Computed values

CuAl<sub>2</sub> (space group P2/m, monoclinic) by PBEsol -> calculated band gap 0.00 eV; vs experiment: CuAl2 (CuAl2 type, I4/mcm): band gap = 0 eV (a metal, no gap)
periclase (MgO), (110)-oriented surface, 13.5 Å slab by HSEsol -> calculated band gap 3.50 eV; vs experiment: bulk MgO (rock-salt, Fm-3m): band gap = 8.0 eV (approximate value)
Sc<sub>2</sub>S<sub>2</sub>Se (space group I-4m2, tetragonal), (100)-oriented surface, 7.6 Å slab by HSE06+D3(BJ) -> calculated band gap 1.33 eV
Hg<sub>2</sub>Mg (space group C2/m, monoclinic), (001)-oriented surface, 20.3 Å slab by PBEsol -> calculated band gap 0.00 eV; vs experiment: bulk Hg2Mg (tI6 (MoSi2), I4/mmm): band gap = 0 eV (a metal, no gap)
InGaAs2, (100) film, about 12 Å thick ({11-20} on the underlying hexagonal axes), with Sb for the outermost As by HSE06 -> calculated band gap 1.66 eV
matlockite-type BaFCl (space group P4/nmm, tetragonal), (100)-oriented surface, 8.7 Å slab by PBE0@PBE -> calculated band gap 7.02 eV
ordered Ga<sub>0.5</sub>Al<sub>0.5</sub>Sb (space group P3m1, trigonal), (11-20)-oriented surface, 6.6 Å slab by PBE0@PBE -> calculated band gap 1.61 eV
Ga2SeS (space group P-3m1), sheet, 1 layer by WC -> calculated band gap 2.15 eV
2H-WTe2 (space group P63/mmc) by rev-vdW-DF2 -> calculated band gap 0.84 eV; vs experiment: WTe2 (1T', 6-layer polytype): band gap = 0.06 eV (quantum spin Hall monolayer on bilayer graphene/6H-SiC, ARPES)
GeSiO4 (space group C2) by r2SCAN -> calculated band gap 4.79 eV
zinc-blende Si<sub>0.5</sub>Ge<sub>0.5</sub> (space group F-43m, cubic), (110)-oriented surface, H-capped slab of thickness 11.9 Å by PBE0@PBE -> calculated band gap 2.33 eV; vs experiment: Si0.5Ge0.5 (alloy, amorphous): optical gap = 1.43 eV (film, hydrogenated a-Si,Ge:H, about 50 at.% Ge, magnetron sputtered, Tauc plot)
tetragonal VIr, (110)-oriented surface, 9.6 Å slab by r2SCAN -> calculated band gap 0.00 eV
GaAl<sub>3</sub>Lu<sub>4</sub>O<sub>12</sub> (space group R3, rhombohedral) by PBE+D3(BJ) -> calculated band gap 3.63 eV
Sn2Pb3Si3 (space group Pm) by HSE06 -> calculated band gap 0.00 eV
CuPt-ordered Ga<sub>0.5</sub>Al<sub>0.5</sub>As, (11-20)-oriented surface, 10.2 Å slab by HSEsol -> calculated band gap 1.40 eV
chalcopyrite GaCuSe<sub>2</sub>, (110)-oriented surface, 4.0 Å slab by PBE+D3(BJ) -> calculated band gap 1.93 eV; vs experiment: bulk GaCuSe2 (chalcopyrite, I-42d): band gap = 1.66 eV